HSE06 run on MgZnS2 [Pmc21] finished: unit-cell edge length a = 3.920 Å, lattice parameter b = 6.808 Å, length of lattice vector c = 6.374 Å, ρ = 3.002 g/cm3, mean nearest-neighbor separation = 2.373 Å, minimum nearest-neighbour distance = 2.348 Å
HSE06 run on Ta₃Al₂C [P4₁32, No. 213], In-on-Al substitution (InAl), 1 in 8 (remark: doubtful: it includes the strain energy of another functional's geometry) finished: energy of substitution = 1.1 eV